We ran PBE0-D3(BJ)//ωB97X-D3(BJ) on the electron-induced fragmentation of gas-phase IO into I⁺, a neutral oxygen atom and 2 outgoing electrons (remark: not checked against measurements) and found that its thermochemical threshold at 0 K is 12.65 eV. We ran PBE0-D3(BJ)//ωB97X-D3(BJ) on the gas-phase electron-impact dissociative ionization BBrI2 + e⁻ → Br⁺ + BI2 + 2e⁻ (remark: not checked against measurements) and found that its thermochemical threshold at 0 K is 15.88 eV. We ran CCSD(T)//ωB97X-D3(BJ) on electron-impact cracking of CF3CH=CHF gas to CHFCHCF2⁺ + F + 2e⁻ (parent molecule: (E)-1,3,3,3-tetrafluoropropene) and found that its thermochemical threshold at 0 K is 12.64 eV. When the gas-phase ion-pair formation e⁻ + SiMe → Si⁺ + CH3⁻ + e⁻ is calculated with ωB97M-V//ωB97X-D3(BJ) (remark: not checked against measurements), the thermochemical threshold at 0 K is 10.87 eV. When the gas-phase ion-pair formation e⁻ + FeCl2(CO) → FeCl(CO)⁺ + Cl⁻ + e⁻ is calculated with B2GP-PLYP-D3(BJ)//ωB97X-D3(BJ) (remark: not checked against measurements), the thermochemical threshold at 0 K is 8.15 eV. We ran ωB97M-V//ωB97X-D3(BJ) on the gas-phase electron-impact dissociative ionization SiClBr + e⁻ → Cl⁺ + SiBr + 2e⁻ (remark: not checked against measurements) and found that its thermochemical threshold at 0 K is 17.47 eV. We ran B2GP-PLYP-D3(BJ)//ωB97X-D3(BJ) on the gas-phase dissociative electron attachment e⁻ + ZrMe4 → ZrMe3⁻ + CH3 (remark: not checked against measurements) and found that its thermochemical threshold at 0 K is 2.64 eV. When the gas-phase ion-pair formation e⁻ + InH2(OMe) → InH(OMe)⁺ + H⁻ + e⁻ is calculated with ωB97M-V//ωB97X-D3(BJ) (remark: not checked against measurements), the thermochemical threshold at 0 K is 9.19 eV.